First-principles data

We ran r²SCAN on the Σ33(714)[11-2] symmetric tilt boundary in a bcc Ta bicrystal (remark: not checked against measurements) and found that its bulk cleavage energy on the grain boundary planes is 5.58 J m⁻².